Calculated properties

| Formula | Symmetry | Case | Functional | Remark | Result |
|---|---|---|---|---|---|
| PbCdSSe | P4/mmm | - | SevenNet-l3i5 (machine-learned potential) | - | shear modulus (Hill average) 26.50 GPa; Young's modulus (Hill average) 68.83 GPa; elastic constant C11 87.69 GPa; elastic constant C12 52.10 GPa; elastic constant C13 26.46 GPa; elastic constant C33 128.7 GPa |
| Co2HfV2 | I4/mmm | - | MACE-MPA-0 (machine-learned potential) | - | lowest optical phonon at the zone centre (negative if imaginary) 99.20 cm⁻¹ |
| Pd6Si2Ge | P-62c | - | SevenNet-0 (machine-learned potential) | - | bulk modulus 162 GPa |
| rubidium hydride | P6_3/mmc | - | PBE | without LO-TO splitting | highest zone-center phonon 553 cm⁻¹ |
| Al3As2Sb | Imm2 | +2% biaxial (001) strain at constant perpendicular cell length | r2SCAN+D3(BJ) | - | theoretical band gap 1.39 eV |
| LiAgCl2 | P4/mmm | - | PBEsol | - | formation energy -0.94 eV per atom |
| CaSc2FeO6 | R-3 | - | PBEsol | - | formation energy -2.72 eV per atom |
| Re3Co5 | Pmm2 | -2.4% biaxial strain parallel to (010) | PET-OMat-S (machine-learned potential) | - | energy relative to the unstrained cell 22.53 meV/atom; mean in-plane stress, positive in tension -12.81 GPa |
| Pd4Se3S5 | R3 | +2% biaxial strain parallel to (10-10) | PBEsol | - | volume 18.1 Å³ per atom |
| MgZn2O3 | Imm2 | +1.6% biaxial strain parallel to (001) | PET-OMAD-S (machine-learned potential) | - | energy relative to the unstrained cell 1.821 meV/atom; mean in-plane stress, positive in tension 1.492 GPa |
| SrSc2HfO6 | Imm2 | - | r2SCAN+rVV10 | - | hole mass (harmonic mean over directions) 1.225 m_e |
| antimony trisulfide | - | 2D sheet | PBE | - | ionization energy 5.48 eV |